Calculated properties

MnPdTeO6 (P-31c), gap: HSE06, wavelength: 589, thickness: 200
functional: r2SCAN+U with independent particles and HSE06's gap
absorption coefficient at 589 nm: 0.00 per μm
limiting solar efficiency of a film 200 nm thick: 12.0 %
electronic permittivity by independent particles: 6.05